{"compound": "tetragonal LiYS2", "space_group": "P4/mmm", "method": "HSE06", "cell volume per atom [Å^3/atom]": 20.1}
{"compound": "tetragonal Ir2AgAuSn8", "space_group": "I4/mmm", "method": "PBEsol", "lowest optical phonon frequency at Γ (imaginary shown as negative) [cm-1]": 57.61}